Calculations on the (001) surface of KLu4Au5 [P4/mmm] (another cut) with r²SCAN+rVV10 yield a surface energy of 0.82 J/m^2.

With DFT (r2SCAN), we obtain for D019 YMg3 [P63/mmc] an atomic volume of 25.1 A^3/atom.

Calculations on CH3|Ge2|Br at +1.2% strain with 6×10¹² holes per cm² with Quantum ESPRESSO (PBE, charged gate) yield a band gap change due to the Stark effect of -20 meV.

With VASP (RPBE), we obtain for Pt/Ir/Ru(0001) at −1.5% strain, 75 °C, 100 Pa (remark: counted from water less hydrogen) an energy of oxygen in the adsorbed state of 2.11 eV.

With our DFT code (PBEsol), we obtain for Si: silicon with 3 As added and 4 Si removed, in charge state +1, structure a60a42 an energy referenced to the starting point of -0.48 eV.

With DFT (r2SCAN), we obtain for the (0001) face of ZrBe₂ [P6/mmm] a surface energy of 2.25 J/m^2.

With DFT (r2SCAN), we obtain for SmPdP [P63/mmc] (remark: 4f moments left out) a net magnetic moment μ of 0.00 μ_B/atom.

With HSE06+D3, we obtain for MgIn₂Se₄ [R3̄m] a formation energy of -0.88 eV per atom.

Calculations on a H interstitial (Hᵢ) in Sr₂Pt [Pnma] with DFT (r2SCAN) yield a H–host binding energy for a single guest atom of 0.44 eV, a lattice volume expansion due to a single hydrogen interstitial of 4.1 Å³ and a change in total cell magnetisation on addition of one hydrogen atom of 0.00 Bohr magnetons.

Calculations on the (101) face of ZrMoRu₂As₂ [P2₁/m] with RPBE (remark: on (101), nearest to Ru) yield a DFT-RPBE N₂ dissociation barrier starting from the gas-phase molecule of 1.30 eV, a RPBE activation energy for N₂* dissociation of 1.97 eV and a RPBE energy of the N₂ dissociation transition state relative to the gas-phase molecule and clean surface of 1.30 eV.

With HSE (33% exact exchange), we obtain for ZnTe, doped with 10^17.65 cm⁻³ Li, grown at 600 °C with anion share 1 an acceptor ionization energy EA of 0.0447 eV.

Calculations on the (331) face of half-Heusler TiNiSn [F4̄3m] (NM calculation) with r²SCAN+rVV10 (remark: may be polar) yield a surface energy of 2.33 J/m^2.